DFT results

Compound, Case, Method, Shortest bond from adsorbate C to surface Rh [Å], C-H bond length within the adsorbate [Å], C-O bond length within the adsorbate [Å], O-H bond length within the adsorbate [Å]
CHOH adsorbed on the Rh(111) surface precovered with 3.0 × 10^14 CH2CHCH2/cm², slab cell with a surface area of 1.01 nm², rev-vdW-DF2, 2.02, 1.11, 1.38, 0.99